The etch reaction ScF3(s) + HNMe2(g) → ScF2(NMe2)(g) + HF(g) of ScF3 in its bulk form in Pm-3m was studied in RPBE//r2SCAN+rVV10 (remark: only r2SCAN+rVV10 has a lab check's verdict), where its ΔE_overall per atom removed equals 3.71 eV.
Within HSE06+rVV10 on r2SCAN+rVV10 geometries, an W adatom on suspended graphene containing a divacancy (DV) (remark: not checked against measurements; assumes that the spin changes freely; leaving the opening costs more) is found to have a penetration barrier through the sheet from the landing site of 1.37 eV.
The reaction O-H* + RuCp2 → O-Ru(C5H5)* + CpH (RuCp2 = bis(cyclopentadienyl)ruthenium) at a full inhibitor layer of butylphosphonic acid (bound by BuPO3H2 + OH* → PC4H10O3* + H2O; 3.4 per nm²), less one molecule per cell, on amorphous SiO2 film surface with an areal OH density of 4.1/nm² (10 Pa gas pressure, 1.45 nm² cell) was studied in transition-state theory on HSE06-D3(BJ)//r2SCAN+rVV10 (remark: not checked against measurements; an unconfirmed saddle; one patch of a glass that a learned potential made; the separated products may be too high; the slab has a lower form; with estimated vibrations), where its log10 of the net turnover frequency in s⁻¹ at 150 °C, neglecting competing reactions equals -20.3, its log10 of the net turnover frequency in s⁻¹ at 250 °C, neglecting competing reactions equals -16.5 and its log10 of the net turnover frequency in s⁻¹ at 350 °C, neglecting competing reactions equals -14.0.
Within r2SCAN+rVV10, an N atom (bonded to N and O) of intact adsorbed N2O on clean CoSi2(111) surface with Si–Co–Si trilayer termination (adsorbate coverage of 0.91 per nm²) (remark: at best metastable, as a reacted form is lower) is found to have a length of the N–N bond of 1.25 angstrom, a bonded N–O distance of 1.37 angstrom and a height along the surface normal, measured from the adsorbate-free slab's topmost heavy atom of 1.9 angstrom.
a germanium dangling bond with two Si back-bonds and one Ge back-bond near the SiO2/Si0.5Ge0.5(001) interface, Si0.5Ge0.5 relaxed (0.9 Å into the Si0.5Ge0.5 from interface 1, total charge 0, reaction: Ge• + H2 → Ge-H + H) was studied in RPBE (remark: one path at one site in one model; the released atom ends up bonded, not free; the same calculation in HSE06 missed its lab check), where its ΔE‡ (forward) equals 1.59 eV, its reverse energy barrier equals 1.21 eV and its energy difference between final and initial states, E_f − Ei equals 0.38 eV.
Within DFT (r2SCAN), the O-site Cl dopant in a-InGaZnO4 (oxygen position formerly bound to gallium (1.82 Å) and indium (2.10, 2.11 Å), electron chemical potential at the CBM, atomic references ½Cl2 and ½O2) (remark: a learned potential made the glass; not checked against measurements; one site in one model) is found to have an energy required to form the defect in charge state +1 of 0.89 eV and an energy required to form the defect in charge state -1 of 2.81 eV.
a free-standing (0001) film of 6 cation layers cut from wurtzite (P63mc) GaN (2×2 cell, with 3 × (NH2⁻ added on the positive face and H⁺ added on the negative face) per 35 Å² cell) was studied in r2SCAN+rVV10 (remark: not checked against measurements), where its d_1,2 (cation layers numbered from the P+ surface) equals 2.601 angstrom, its d_2,3 (cation layers numbered from the P+ surface) equals 2.593 angstrom, its d_3,4 (cation layers numbered from the P+ surface) equals 2.592 angstrom, its d_4,5 (cation layers numbered from the P+ surface) equals 2.592 angstrom and its d_5,6 (cation layers numbered from the P+ surface) equals 2.598 angstrom.
Within LDA on r2SCAN+rVV10 geometries, a freestanding (001)-oriented Hf0.5Zr0.5O2 thin film 7 cation layers thick, cut from the ferroelectric orthorhombic Pca2_1 phase (polar c axis, alternating Hf/Zr layers, bare surfaces named for the polarization before relaxation) (remark: not checked against measurements; the film left that phase as it relaxed, and what it became depends on the search) is found to have a slab energy in excess of the bulk crystal divided by the total area of both surfaces of 1.953 J m⁻², an excess energy over the monoclinic bulk crystal (space group P21/c) of 504.5 meV per cation and a difference in vacuum energy level, positively poled face minus negatively poled face of 0.09 eV.
the gas-phase dissociation NHtBu → tBu + NH (parent molecule: tert-butylaminyl radical) was studied in ωB97M-V//ωB97X-D3(BJ) (remark: not checked against measurements), where its BDE at 0 K equals 3.30 eV.
V_C near the 4H-SiC/SiO2 interface, SiO2 on both polar faces (in 4H-SiC, 0.6 Å from interface 2 on the C face (000-1) facing SiO2, bonded to 4 Si) was studied in DFT (r2SCAN) (remark: one site in one model; the defect moves or rebonds away from this site; the same calculation in HSE06 missed its lab check), where its effective correlation energy U (negative for negative-U behavior), charge state +1 equals 0.65 eV and its effective correlation energy U (negative for negative-U behavior), charge state 0 equals 0.88 eV.
Within r2SCAN+rVV10//rev-vdW-DF2, H atom transfer from adsorbed CH2 to the Al-terminated RuAl(100) surface, leaving CH* (remark: not checked against measurements) is found to have a ΔE_rxn (species adsorbed separately) of 0.58 eV.
scandium nickel germanide (ScNiGe) in Pnma (at the r2SCAN equilibrium geometry, lattice constants ordered b < a < c) was studied in hybrid DFT (HSE06), where its ballistic conductance per unit area across the (001) plane equals 0.310 ×10¹⁵ S/m², its ballistic conductance per unit area across the (100) plane equals 0.419 ×10¹⁵ S/m², its ballistic conductance per unit area across the (010) plane equals 0.610 ×10¹⁵ S/m², its ballistic conductance per unit area across the (110) plane equals 0.552 ×10¹⁵ S/m², its ballistic conductance per unit area across the (101) plane equals 0.386 ×10¹⁵ S/m² and its ballistic conductance per unit area across the (011) plane equals 0.555 ×10¹⁵ S/m².
An O atom (bonded to 3 In; 3.03 Å from the defect) at an O vacancy holding two H (charge +2; as one H on metal and a hydroxyl; the missing O was bonded to 4 In; nearest metals In at 2.1 Å, In at 2.2 Å, In at 2.3 Å, In at 2.7 Å and In at 3.6 Å) in amorphous indium gallium zinc oxide with an atomic ratio of In:Ga:Zn = 4:1:1 was studied in DFT (r2SCAN) (remark: not checked against measurements; a learned potential made the glass; includes a lasting rearrangement of the glass; without the cell's charged background, about 0.2 eV higher per unit of positive charge; with the core hole its sign may differ), where its initial-state ΔBE(O 1s) vs. the O mean in the defect-free film equals 0.03 eV and its initial-state O 1s core-level binding energy shift relative to the same atom in the defect-free structure equals -0.04 eV.
SiH4(ads) on Ir(111) with an initial acetylacetonate coverage of 3.1 per nm² (1.61 nm² cell, acac: acetylacetonate) was studied in r2SCAN+rVV10//rev-vdW-DF2 (remark: the same calculation in rev-vdW-DF2 missed its lab check on clean surfaces; a pose with a barely broken bond is lower; an adsorbed state may be short-lived; it may split as it lands; the layer has a lower arrangement that the search missed; the search may have missed a lower arrangement of the layer), where its surface binding energy of the adsorbate, Eb (negative if bound) equals -0.23 eV.
A Si atom (in C3H9Si; bonded to 3 C, and to O of the surface) of the adsorbed product of the step O-H* + SiMe3(NMe2) → O-SiMe3* + HNMe2 on surface-hydroxylated m-HfO2(-111) (2.3 OH_t and 2.3 OH_br per nm²) (adsorbate coverage of 0.76 per nm²) was studied in PBEsol ΔSCF on r2SCAN+rVV10 geometries (remark: not checked against measurements; the product may have lower forms), where its Si 2p3/2 core-electron binding energy shift (ΔCEBE) from Si attached to N and 3 C in an isolated Me3SiNMe2 molecule equals 0.02 eV.
The reaction GeH2(g) + Cl* → GeH2Cl* (insertion in a surface bond) at a surface Ge atom next to Si on chlorine-passivated silicon (001) surface with 2×1 periodicity (2.36 nm² supercell) was studied in transition-state theory on r2SCAN+rVV10 (remark: not checked against measurements; a barrierless path may exist), where its log10 of the rate coefficient in s⁻¹ for crossing the barrier out of the adsorbed state at 1000 °C equals 12.2.
Within optB88-vdW//PBE0-D3(BJ), the gas-phase reaction Al(N(CH3)2)2(EtCp) → AlH(N(CH3)2)(EtCp) + CH3NCH2 (remark: not checked against measurements) is found to have an enthalpy of reaction at 298 K of 137.6 kJ mol⁻¹.
an isolated Mn⁰–Ba⁰ atom pair (lowest electronic state found, interaction energy divided by the bare nuclear Coulomb repulsion) was studied in scalar-relativistic r2SCAN (remark: not checked against measurements), where its screening function at r = 2.2 Å equals 2.02e-05, its screening function at r = 2.4 Å equals -3.29e-05 and its screening function at r = 2.6 Å equals -6.44e-05.
A Ga atom (bonded to 4 O; 3.53 Å from the defect) at interstitial H (charge +1; as a hydroxyl; nearest metals Zn at 2.5 Å, In at 2.7 Å, Zn at 2.7 Å, In at 2.8 Å and Zn at 2.8 Å) in amorphous indium gallium zinc oxide with an atomic ratio of In:Ga:Zn = 3:1:1 was studied in DFT (r2SCAN) (remark: not checked against measurements; a learned potential made the glass; without the cell's charged background, about 0.2 eV higher per unit of positive charge; with the core hole its sign may differ), where its initial-state ΔBE(Ga 1s) vs. the Ga mean in the defect-free film equals 0.04 eV and its initial-state Ga 1s core-level binding energy shift relative to the same atom in the defect-free structure equals -0.07 eV.
the transition state of the gas-phase oxidative addition Rh(acac)(cod) + SiH2Cl2 → RhH(SiHCl2)(acac)(cod) (singlet path; acac: acetylacetonate, cod: 1,5-cyclooctadiene) was studied in ωB97X-D3(BJ), where its abs(ν_imag) equals 69 cm⁻¹ and its sum of Hirshfeld charges on the atoms of the first reactant equals 0.09 e.
cerium-doped ZrO2 in the polar Pca2_1 phase, Ce on 9.38% of cation sites (0 GPa, one Zr29Ce3O64 quasirandom supercell, spatially uniform +P to −P switching, cross-plane oxygen motion through Pbcm) was studied in DFT-PBEsol (remark: the same calculation in r2SCAN+rVV10 missed its lab check; real films switch at far lower fields), where its theoretical intrinsic coercivity from the steepest slope of the polarization-reversal path, forward equals 13.8 MV/cm and its intrinsic switching field from the maximum slope of the energy path, backward equals 13.8 MV/cm.
the gas-phase reaction SiF3(StBu) → SiF3 + StBu was studied in PBE0-D3(BJ), where its length of the Si-S bond to the dissociating ligand before dissociation equals 2.079 angstrom, its sum of Wiberg-Mayer bond orders to the leaving ligand equals 1.03, its relaxed force constant of the cleaved bond, before cleavage equals 290 N/m, its net Bader charge on the leaving group in the reactant equals -0.64 e and its unrelaxed electronic dissociation energy equals 397 kJ mol⁻¹.
An O atom (bonded to 4 In at 2.15 to 2.22 Å) (the 3rd highest in coupling of 3 such) in amorphous indium gallium zinc oxide with an atomic ratio of In:Ga:Zn = 5:1:3 (quenched, defect-free, sample ID 1) was studied in LAK on r2SCAN geometries (remark: such values missed their lab check; a learned potential made the glass), where its ¹⁷O QCC (C_Q) equals -2.25 MHz.
the F-for-O substitution in amorphous Ga-Zn oxide with 2 Ga to every 1 Zn (on a threefold-coordinated O site with Ga neighbors at 1.87, 1.90 and 1.94 Å in the pristine host) was studied in DFT (r2SCAN) (remark: a learned potential made the glass; not checked against measurements; one site in one model), where its Ec − ε(1+/1−) equals -0.14 eV.
Within DFT-PBEsol, w-GaN:Gd with Gd at 33.3% of cation sites ((0001) film, +3% biaxial strain, one Ga32Gd16N48 SQS, single-domain) (remark: the same calculation in r2SCAN+rVV10 missed its lab check) is found to have a d33,eff of a clamped film along the film normal of 11.06 pm/V.
single Ta atom on freestanding 1H-MoSe2 monolayer with one Se vacancy in the top Se layer (adsorbed from below) was studied in r2SCAN+rVV10, where its Bader effective charge of Ta, positive for electron loss equals 0.77 e, its local magnetic moment on the Ta atom from Hirshfeld partitioning equals 3.15 μ_B, its net magnetic moment (spin) equals 3 μ_B and its closest Ta–Se distance equals 2.59 angstrom.
RhCl(CO)2* + SiH3* → Rh(CO)2* + SiH3Cl* on Si-terminated RhSi(011) (MnP-type, b < a < c) was studied in optB88-vdW//rev-vdW-DF2 (remark: this method puts whole depositions too far uphill), where its ΔE_rxn (species adsorbed separately) equals 0.42 eV.
Within RPBE//rev-vdW-DF2, NH3* → NH2* + H* on ethylbenzene-precovered Ru(0001) (1.3 molecules/nm²) (1.59 nm² cell, PhEt: ethylbenzene) is found to have a forward activation barrier from the adsorbed reactant of 1.67 eV, a reverse reaction barrier with respect to separately adsorbed products of 1.68 eV and an apparent activation energy relative to the gas-phase reactant of 1.24 eV.
F-substituted β-Si3N4(0001) (6.0 F/nm² and 6.0 NH/nm² before substitution, 0.7 N/nm² removed, 3 F added per N removed) (1.50 nm² supercell) was studied in r2SCAN+rVV10 (remark: a rebuilt layer, which a real surface needn't reach; from a provisional projection), where its mean F-Si ICOHP for added F bonded to 1 Si equals -9.09 eV and its mean ICOBI per F–Si bond, added F with 1 Si neighbours equals 0.68.
Within DFT (LDA), CaGeO3 (perovskite) (Pnma, cell relaxed at zero pressure, pseudocubic frame with a ≤ b ≤ c) (remark: the same calculation in r2SCAN+rVV10 missed its lab check) is found to have an ω_soft (E ∥ a) of 222 cm⁻¹, a soft-mode frequency ωs in the b direction of 282 cm⁻¹, a soft-mode frequency along the c axis of 282 cm⁻¹, a soft-mode fraction of the ionic dielectric tensor component ε_ion,aa of 0.27, a proportion of the ionic dielectric response along b arising from the soft phonon of 0.25 and a soft-mode fraction of the ionic dielectric tensor component ε_ion,cc of 0.25.
Within ωB97M-V/C-PCM//B3LYP-D4, acid hydrolysis of the Si–N bond in the silicon nitride cluster model Si(NHSiH3)(NH2)2-NHSiH3 by H3O⁺ in aqueous solution (3 additional explicit H₂O, etchant at 1 mol L⁻¹, associative reaction path) (remark: this method missed its lab check; the change with temperature is unreliable; probably overstates the barrier, as another protonated group would leave first; ωB97M-V's Si-N barriers are far below those from measured etch rates) is found to have a per-bond log10 TST rate (rate in s⁻¹) for 1 M etchant at T = 80 °C of 2.8 and a per-bond log10 TST rate (rate in s⁻¹) for 1 M etchant at T = 160 °C of 4.4.
gaseous Se(vinyl)Cl⁻ (doublet, anion of: chloro(vinyl)selenium) was studied in ωB97X-D3(BJ), where its energy of zero-point vibrations equals 1.158 eV, its lowest harmonic vibrational frequency equals 61 cm⁻¹ and its highest harmonic frequency equals 3218 cm⁻¹.